Simulation summary

Task: estimate the r2SCAN+D3(BJ) result for orthorhombic ordered Ga0.6Al0.4P0.6Sb0.4 in Imm2 (-1% (001) biaxial strain).
Answer: volume 23 Å³ per atom

Q: What does r²SCAN give for tetragonal CaCsP in P4/nmm (-1% (001) biaxial strain)?
A: The strain along the (001) plane normal is 0.870 %.

Task: estimate the TM result for tetragonal AgRb2Cl7 in I4/mmm.
Answer: average electron effective mass 0.39 m0

Task: estimate the HSE result for cubic ordered Al0.75In0.25Se in Pm-3m (+1.6% [110] uniaxial strain).
Answer: volume 22 Å³ per atom